We ran r2SCAN on CaNi₃Ge₂ (No. 194) and found that its spectral extent of optical hyperbolicity is 0.19 eV and its mean imaginary part of the interband dielectric function from 800 to 2500 nm is 16. When LiBaHf2F11 (I4/m) is calculated with r2SCAN with spin–orbit coupling, the spin splitting ΔEVB is 0.00 meV, the valence-band spin-splitting coefficient α is 0.00 eV Å, the spin-orbit-induced spin splitting in the conduction band is 0.00 meV and the spin-splitting parameter α of the conduction band is 0.00 eV Å. We ran r2SCAN on CaCu5-type ThCo₅ and found that its color coordinate L* is 84, its a* (CIELAB colour) is -1, its b* is 3 and its metric chroma C*ab is 4. We ran r2SCAN on La₂Cu₂Sn (No. 65) and found that its occupation n_5d per La atom is 2.3, its mean energy of the filled lanthanum 5d states measured from the Fermi level is -2.12 eV, its occupation n_4f per La atom is 0.2, its mean energy of the filled lanthanum 4f states measured from the Fermi level is -1.55 eV, its occupation n_3d per Cu atom is 9.7 and its mean energy of the filled copper 3d states measured from the Fermi level is -3.22 eV.